DFT results

α-cristobalite SiO2(101) with a surface Si-CH3 density of 4.9 nm⁻², etch step (*O)3Si(CH3) + HF(g) → (*O)2SiF(CH3) + *OH (HF breaking the Si-O back bond), 1.63 nm² cell | r²SCAN+rVV10 (remark: this method missed its lab check on barriers; a higher saddle may lie on the way; the saddle covers only a later part of the step; the saddle covers only part of the step) | reverse activation barrier 0.35 eV